polar orthorhombic (Pca21) ZrO2 with Nb on 12.5% of the cation sites and compensating vacancies on 3.12% of the cation sites, stress-free, one quasi-random Zr27Nb4O64 cell by HSE06 hybrid DFT (remark: not checked against measurements) => mean high-frequency relative permittivity 4.75
YAl3N4 in Cm, Mo on Al's site, an ordered alloy, on the 2a site with 4 N neighbours at a mean 1.95 Å, with the pure elements as reservoirs by HSE06 hybrid DFT (remark: a hybrid suits this metal reservoir poorly; not checked against measurements) => charge-state -1 formation energy (E_F at the VB maximum) 7.34 eV
the reaction HCOO* → CO2* + H* on W(110) by r2SCAN+rVV10//rev-vdW-DF2 (remark: not checked against measurements) => surface reaction energy ΔE, each adsorbate in its own cell -0.25 eV
4H-SiC in P6₃mc, F-N pair (F_C–N_C), 4H polytype, charge -1, spin 1/2, on the hexagonal site of C and the quasi-cubic site of C, about C1 symmetry, nucleus: Si with 3 C at 1.89 to 1.94 Å, 2.97 Å from the atom with the most spin by HSE06 hybrid DFT (remark: the isotropic part lacks core polarization) => isotropic part of the ²⁹Si hyperfine tensor -282 MHz, silicon-29 dipolar hyperfine coupling constant (A∥ − A_iso)/2 -19.5 MHz
fluorine-passivated Si(100)-2×1 surface with a single F on every dimer atom, O atom (in OH; bonded to H, and to Si of the surface; accepting an H bond from O) of reacted H2O2 (split into 2 × OH (on Si)), coverage 0.85 per nm² by r2SCAN ΔSCF on r2SCAN+rVV10 geometries (remark: not checked against measurements; other products may be lower) => O 1s XPS chemical shift vs. O bonded to both H and O in the free H₂O₂ molecule -1.61 eV, initial-state part of the O 1s shift (relative to O bonded to H and O in gaseous H2O2) 0.90 eV, final-state (screening) part of the O 1s shift (relative to O bonded to H and O in gaseous H2O2) -2.51 eV
reaction RuCl₂(CO)₃(g) + SiH₄(g) → Ru(SiH₃)Cl(CO)₃(g) + HCl(g) by transition-state theory with Eckart tunneling on ωB97M-V//ωB97X-D3(BJ) (remark: not checked against measurements) => log₁₀ of the rate coefficient in cm³ molecule⁻¹ s⁻¹ at 100 °C in the high-pressure limit -13.8, log₁₀ of the rate coefficient in cm³ molecule⁻¹ s⁻¹ at 200 °C in the high-pressure limit -13.7, log₁₀ of the rate coefficient in cm³ molecule⁻¹ s⁻¹ at 300 °C in the high-pressure limit -13.6, log₁₀ of the rate coefficient in cm³ molecule⁻¹ s⁻¹ at 400 °C in the high-pressure limit -13.4
substrate-free HfO₂ film with a thickness of 4 cation layers, cut parallel to the (100) plane of the polar Pca21 crystal, polar axis c, bare by r2SCAN+rVV10 (remark: not checked against measurements; the k-mesh can miss a band edge) => mean IE of the two faces 7.65 eV, electron affinity referenced to the mean vacuum level of the two surfaces 3.31 eV, computed band gap (counting any surface states) 4.35 eV
initially bare Al(110), after adsorbing 17.8 N per nm², removal of one surface atom as Al(g), 0.90 nm² cell by RPBE//r2SCAN+rVV10 (remark: not checked against measurements; a rebuilt layer, which a real surface needn't reach; an upper bound) => E_rem, lowest value among the sites found, any ligands sourced from the surface 3.65 eV
ZnInGaO4 in R3m, Zr on In's site by r2SCAN with HSE06 band edges (remark: a further charge may be stable; this method missed its lab check) => highest stable charge q 1 e, lowest stable charge state 0.00 e
gas-phase ion-pair formation e⁻ + ZnCl2(PMe3) → ZnCl(PMe3)⁺ + Cl⁻ + e⁻ by B2GP-PLYP-D3(BJ)//ωB97X-D3(BJ) (remark: not checked against measurements) => thermochemical threshold at 0 K 6.38 eV
the 180° domain wall on (100) in tetragonal PbTiO3, with a and b clamped to SrTiO3 by LDA on r2SCAN+rVV10 geometries (remark: not checked against measurements) => domain-wall energy 185.2 mJ/m²
nitrogen incorporated in place of oxygen in an amorphous oxide of In, Ga and Zn in the atomic ratio 5:1:6 by DD-PBE0 (remark: a learned potential made the glass; not checked against measurements, and a related check on crystals missed; a single hole may be bound too weakly) => site-to-site variation (standard deviation) of the +1/0 defect level 0.45 eV, site-to-site variation (standard deviation) of the 0/-1 defect level 0.37 eV, standard deviation over sites of the (+1/0) transition level above the valence band maximum 0.43 eV, standard deviation over sites of the (0/-1) transition level above the valence band maximum 0.39 eV